r²SCAN+rVV10 predicts that RuO4 adsorbed on bare (100) face of copper (1.01 nm² cell) has a closest approach of the molecule's O to any surface Cu atom of 1.92 Å, a closest approach of the molecule's Ru to any surface Cu atom of 2.80 Å, a maximum relative elongation of the molecule's Ru–O bonds on adsorption of 15 % and a Bader net charge of the adsorbate of -1.80 e.